First-principles data

crystal & symmetry & system & observed & method & remark & result \\
\hline
amorphous InGaZnO4 of low density (4.75 g/cm³) & - & O atom (bonded to 1 Ga and 3 Zn at 1.96 to 2.08 Å), defect-free, quenched sample 4 & - & DFT-r2SCAN & such values missed their lab check; a learned potential made the glass & ¹⁷O quadrupolar coupling constant C_Q 1.61 MHz; η (EFG) 0.72 \\
interstitial H in amorphous In-Zn oxide (In:Zn = 1:3) & - & 153-atom sample no. 5 & - & HISS + transition-state theory with r²SCAN prefactors & a learned potential made the glass; the activation energy is too high, to judge by measurements & base-10 logarithm of the defect diffusivity in cm²/s at 100 °C in the +1 charge state -19.6; base-10 logarithm of the defect diffusivity in cm²/s at 200 °C in the +1 charge state -15.8; base-10 logarithm of the defect diffusivity in cm²/s at 300 °C in the +1 charge state -13.3; base-10 logarithm of the defect diffusivity in cm²/s at 400 °C in the +1 charge state -11.6 \\
otherwise H-covered Si(001) with a (2×1) reconstruction & - & reaction GeH2* → Ge* + H2(g) (elimination from an adsorbed fragment; the group's H leaves with one of its own H atoms) bridging neighbouring atoms of two dimers in one row (Si and Si), 2.36 nm² slab cell & - & r²SCAN+rVV10 & not checked against measurements & reaction barrier 1.64 eV; barrier for the back reaction of the adsorbed products 0.99 eV \\
reaction MoO2(CH3C(O)CHC(CH2)O)(acac)* → MoO2(acac)* + CH3C(O)CHC(CH2)O* on Mo(321) & - & acac: acetylacetonate & - & RPBE//rev-vdW-DF2 & this method puts whole depositions too far uphill & reaction energy with each species adsorbed separately -1.26 eV \\
H-precovered Si(001)-(2×1), reaction site excepted, with one C atom as the nearest non-bonded top-layer neighbour of like type & - & reaction SiH2Cl2(g) → SiH2Cl* + Cl* (dissociative adsorption) at the two atoms of one dimer (bare Si and bare Si), 2.36 nm² slab cell & - & transition-state theory on HSE06-D3(BJ)//r²SCAN+rVV10 with a CCSD(T) cluster correction & r2SCAN+rVV10 missed its lab check on barriers & log10 k$_{ads}$→TS (k in s⁻¹) at 800 °C 10.4; log10 k$_{ads}$→TS (k in s⁻¹) at 1000 °C 10.6 \\
dissociation of cyclo[CH$_2$CH$_2$CH$_2$CH$_2$CH]* into cyclo[CH$_2$CH$_2$CH$_2$CHCH]* and H* on Sc/Si-terminated ScSi(010) (c < a < b setting) & - & - & - & optB88-vdW//rev-vdW-DF2 & the same calculation in rev-vdW-DF2 missed its lab check; the program warned about an electronic state & E$_{TS}$ − E$_{IS}$, with the adsorbed reactant as initial state 0.71 eV \\
Mg-doped rutile TiO$_2$ with 1 Mg replacing Ti and 1 O vacancy per 12 formula units & - & lowest-energy configuration found, zero stress, space group Pm, axes of the ideal rutile cell with a ≤ b & - & PBEsol on r²SCAN+rVV10 geometries & this method missed its lab check & high-frequency dielectric constant along a 6.47; high-frequency relative permittivity ε$_∞$ in the b direction 6.47; optical dielectric constant along the c axis 7.57 \\
Al$_{0.25}$Ga$_{0.75}$N grown pseudomorphically on GaN(0001) & - & N atom (bonded to 1 H at 1.00 Å and 3 Ga at 1.95 Å; bonded to the added H; 6.4 Å into the GaN from the interface at the N face (000-1) of GaN) at interstitial H (charge +1; 5.4 Å into the GaN from the interface at the N face (000-1) of GaN) in a stack & - & DFT-HSE06 & one small model of the interface; the alloy is an ordered stand-in & IAO atomic charge of nitrogen in the electronic ground state -0.79 e \\
Ni2Si & Pnma & (101) surface, outer planes as cut: Ni/Si/Ni/Ni at depths of 0.0/0.3/0.5/0.6 Å, axes: 5.0 × 3.7 × 7.0 Å & Ni2Si (Pnma): work function 4.9 eV & optB88-vdW//rev-vdW-DF2 & not checked against measurements & E$_{vac}$ − E$_F$ 5.10 eV \\
clean Ru(0001) & - & reaction HfCp(NMe2)3 → Hf(C5H5)(NMe2)2* + NMe2* (HfCp(NMe2)3 = (cyclopentadienyl)tris(dimethylamido)hafnium) at a full inhibitor layer of pivalic acid (bound by tBuCOOH → C5H9O2* + ½ H2; 3.8 per nm²), in-plane cell area 1.57 nm², pressure of the gas 10 Pa & - & transition-state theory on r²SCAN+rVV10 & not checked against measurements; from a constrained structure, not a true saddle; the inhibitors move aside, over an unknown barrier; with estimated vibrations & log10 of the frequency factor for reaction of the adsorbed molecule in s⁻¹ at 250 °C 8.4; base-10 logarithm of the unimolecular rate constant from the adsorbed state in s⁻¹ at 250 °C -38.9 \\
oxidative addition reaction RhCl(CO)$_2$ + NH$_3$ → RhH(NH$_2$)Cl(CO)$_2$ in the gas phase & - & - & - & ωB97X-D3(BJ) & - & ΔS$_{rxn}$ at 298 K and 1 bar -150.7 J/(mol K); ΔZPVE from reactants to products 1.9 kJ mol⁻¹ \\
rhombohedral Sb$_2$Te$_3$ & - & point defect Ga$_{\mathrm{Sb}}$, Δμ$_i$ = 0 for all elements, relative to the elemental phases & - & DFT-HSE06 & an unsure finite-size correction; not checked against measurements & formation energy with the Fermi level at midgap -0.27 eV; thermodynamically stable charge state at E$_F$ = E$_{VBM}$ + E$_g$/2 -2 e; E$_f$(q = 0, E$_F$ = E$_{VBM}$) -0.08 eV; E$_f$(q = -1, E$_F$ = E$_{VBM}$) 0.04 eV; E$_f$(q = -2, E$_F$ = E$_{VBM}$) 0.16 eV \\
gaseous InMe3(OMe2) & - & name: (dimethyl ether)trimethylindium & - & binary-encounter-Bethe (BEB) theory on Hartree-Fock orbitals with an ωB97M-V threshold & not checked against measurements & electron-impact total ionization cross section (TICS) at 10 eV 0.568 Å²; electron-impact total ionization cross section (TICS) at 12 eV 1.34 Å²; electron-impact total ionization cross section (TICS) at 15 eV 3.02 Å²; electron-impact total ionization cross section (TICS) at 20 eV 7.35 Å²; electron-impact total ionization cross section (TICS) at 30 eV 13.7 Å²; electron-impact total ionization cross section (TICS) at 50 eV 19.3 Å² \\
model SiOCH: methylated a-SiO$_2$, 2.8 Si-CH$_3$ nm⁻², 1.4 OH nm⁻² & - & reaction O-H* + SiH3Cl → O-SiH3* + HCl, lateral cell area: 1.45 nm² & - & HSE06-D3(BJ)//r²SCAN+rVV10 & r2SCAN+rVV10 missed its lab check on barriers; one patch of a glass that a learned potential made; the slab may have a lower form & activation barrier from the adsorbed state 1.08 eV; TS energy relative to separated reactants 0.53 eV \\
gaseous RuOCl2 & - & name: dichlorooxoruthenium & - & ωB97X-D3(BJ) & a ground state's spin is unsure & Hirshfeld charge on Ru 0.56 e; Hirshfeld charge on O -0.18 e; Hirshfeld atomic charge of each Cl -0.19 e \\
reaction Al(CH3)2(Cp)* → Al(CH3)2* + (Cp)* on Al-terminated θ-CuAl2(001) & - & - & - & harmonic transition-state theory on optB88-vdW//rev-vdW-DF2 & the same calculation in rev-vdW-DF2 missed its lab check on barriers; DFT didn't follow the whole path & log10 of the forward rate constant in s⁻¹ at 200 °C 12.0; log10 of the forward rate constant in s⁻¹ at 300 °C 12.1; log10 of the forward rate constant in s⁻¹ at 400 °C 12.2; log10 of the site-normalized backward rate constant in s⁻¹ at unit coverages, 300 °C 8.4; log10 of the reaction probability per gas-surface collision at 300 °C 0.0 \\
Al(CH$_3$)ClF(ads) → AlClF(ads) + CH$_3$(ads) on Al$_3$Ti(110) with Al termination & - & - & - & RPBE//rev-vdW-DF2 & this method puts whole depositions too far uphill & reaction energy with each species adsorbed separately 0.34 eV \\
β-Si3N4 & P63/m & C on N's site next to C on Si's site, charge +2, C1 but nearly Cs symmetry & - & RPBE at r²SCAN's lattice & - & average C–N bond length (2 bonds) for the defect C atom closer to its nearest N 1.375 angstrom; C–N bond distance (3rd shortest at the defect center) 1.446 angstrom \\
the reaction TaH2(Cp)* → TaH(Cp)* + H* on Si-terminated TaSi2(10-12) & - & - & - & RPBE//rev-vdW-DF2 & the surface itself rearranges & E$_{TS}$ − E$_{IS}$, with the adsorbed reactant as initial state 0.11 eV \\
gaseous Nb(vinyl)Cl4 & - & name: tetrachloro(vinyl)niobium & - & binary-encounter-Bethe (BEB) theory on Hartree-Fock orbitals with an ωB97M-V threshold & not checked against measurements; Hartree-Fock's electronic state may differ from DFT's & electron-impact total ionization cross section (TICS) at 12 eV 0.257 Å²; electron-impact total ionization cross section (TICS) at 15 eV 2.05 Å²; electron-impact total ionization cross section (TICS) at 20 eV 6.94 Å²; electron-impact total ionization cross section (TICS) at 30 eV 13.6 Å²; electron-impact total ionization cross section (TICS) at 50 eV 19.0 Å²; electron-impact total ionization cross section (TICS) at 70 eV 20.1 Å² \\
gas-phase reaction MoCl5 + H2O → MoCl4(OH) + HCl & - & - & - & ωB97M-V//PBE0-D3(BJ) & not checked against measurements; the barrier from the reactants' complex may be much higher & ΔH‡ (298 K), one step, relative to separated reactants 17.7 kJ mol⁻¹; ΔG‡ (298 K, 1 bar), one step, relative to separated reactants 61 kJ mol⁻¹; ΔG‡ (500 K, 1 bar), one step, relative to separated reactants 91 kJ mol⁻¹; ΔG‡ (700 K, 1 bar), one step, relative to separated reactants 120 kJ mol⁻¹ \\
α-Al$_2$O$_3$ & #167 & point defect V$_{\mathrm{Al}}$, q = -3 & - & DFT-r2SCAN & such values missed their lab check, which had only other elements & initial-state shift in Al 2p core-electron binding energy (ΔCEBE) from its perfect-crystal value, for a single atom 0.0 Å from the defect center -1.04 eV; initial-state shift in Al 2p core-electron binding energy (ΔCEBE) from its perfect-crystal value, for a single atom 3.5 Å from the defect center -1.06 eV; mean initial-state Al 2p binding energy shift of 2 atoms at 4.4 Å from the defect centre, relative to the pristine crystal -1.69 eV \\
hexagonal ZnO (zinc oxide) & #186 & wurtzite phase, under pure shear stress on the (10-11) plane in the [-12-10] direction & - & DFT-r2SCAN & - & strain normal to the shear plane at 21% shear strain 0.3 %; strain normal to the shear plane at 24.5% shear strain 0.5 %; strain normal to the shear plane at 26.4% shear strain 0.6 %; strain normal to the shear plane at 28% shear strain 0.7 %; strain normal to the shear plane at 28.9% shear strain 0.8 %; strain normal to the shear plane at 29.8% shear strain 0.9 % \\
monoclinic HfO$_2$ & - & (N$_{\mathrm{i}}$–N$_{\mathrm{i}}$) defect complex, lowest-energy structure taken separately for each charge & - & DFT-r2SCAN & not checked against measurements & defect relaxation volume in charge state +4 at E$_F$ = E$_{VBM}$ 11.9 Å3; relaxation volume of the defect with charge +4, electron chemical potential at the CBM 15.4 Å3; sensitivity of the defect formation energy to biaxial tensile strain in the (001) plane, charge state +4, electron chemical potential at the VBM -254 meV/%; dE_f/dε (uniaxial stress ∥ [100], tensile ε > 0, q = +4, E$_F$ = E$_{VBM}$) -52 meV/% \\
gaseous NbO2Cl & - & name: chlorodioxoniobium & - & ωB97X-D3(BJ) & - & zero-point energy 0.195 eV \\
gas-phase protolysis CoCp(CO)2 + HI → CoI(CO)2 + CpH & - & - & - & ωB97M-V//ωB97X-D3(BJ) & this method missed its lab check on activation energies & TS enthalpy relative to isolated reactants (triplet surface, T = 298 K) 56.6 kJ mol⁻¹ \\
isolated MgO(110) slab of 9 cation planes built from the B1 (Fm-3m) phase & - & before adsorption & - & one-shot HSE06 on r²SCAN+rVV10 orbitals and geometries & not checked against measurements; the k-mesh can miss a band edge & two-surface average ionization energy (IE) 5.69 eV; electron affinity averaged over both surfaces 2.12 eV; computed band gap E$_g$ (counting any surface states) 3.58 eV \\
P42/nmc Hf$_{0.5}$Zr$_{0.5}$O$_2$ containing 3.12% uncompensated V_O per O site & - & epitaxially strained to the (001) plane of the polar phase at 0% biaxial strain, in its own lowest-energy orientation, single Hf$_{16}$Zr$_{16}$O$_{62}$ SQS & - & DFT-r2SCAN & not checked against measurements & shortest lattice parameter of the pseudocubic cell 5.052 angstrom; intermediate pseudocubic lattice constant 5.067 angstrom; largest of the three pseudocubic cell lengths 5.261 angstrom \\
cubic Cs$_2$AgAuCl$_6$ (cesium silver gold chloride) & #225 & r2SCAN-relaxed structure & - & HSE06 + Boltzmann transport with a constant mean free path & not checked against measurements; without dispersion, so weakly bound layers or chains may lie too far apart & orbital contribution to the transverse MR ratio (3-axis avg., B·λ = 100 T·nm) 2.3 %; orbital contribution to the transverse MR ratio (3-axis avg., B·λ = 1000 T·nm) 47 %; longitudinal orbital MR (three-axis average, field × mean free path = 100 T nm) 0.54 %; longitudinal orbital MR (three-axis average, field × mean free path = 1000 T nm) 8.7 % \\
gas-phase reaction WBr4 + H2 → WHBr3 + HBr & - & - & - & transition-state theory on PBE0-D3(BJ)//ωB97M-V & not checked against measurements; the saddle lies below the separated products; oxidative addition wasn't searched & log10 of the rate per molecule in s⁻¹ at a co-reactant partial pressure of 100 Pa and 200 °C -6.3; log10 of the rate per molecule in s⁻¹ at a co-reactant partial pressure of 100 Pa and 300 °C -4.3; log10 of the rate per molecule in s⁻¹ at a co-reactant partial pressure of 100 Pa and 400 °C -2.9 \\
*CH$_2$CH → *C$_2$H$_2$ + *H over Cu(111) & - & - & - & optB88-vdW//rev-vdW-DF2 & not checked against measurements & reaction energy with each species adsorbed separately 0.13 eV \\
a parallel bilayer of WSi2N4 on MoSi2N4 in AbBcBbA BcCaCcB stacking & - & sites lettered from the bottom, anions in capitals, strained to a common lattice & - & optB86b-vdW & not checked against measurements & Δφ (electrostatic potential in vacuum, above minus below) 140.7 mV; rigid-layer shear (C) mode frequency 16.4 cm-1; interlayer breathing mode frequency in the rigid-layer approximation 30.3 cm-1 \\